{"formula": "amorphous InGaZnO_x (In/Ga/Zn molar ratio 3/1/1)", "case": "In atom (bonded to 5 O at 2.06 to 2.28 Å), defect-free, quenched sample 6", "xc": "r2SCAN", "remark": "such values missed their lab check, which had only other elements; a learned potential made the glass", "quadrupole coupling C_Q of ¹¹⁵In [MHz]": -302, "field-gradient asymmetry η": 0.49}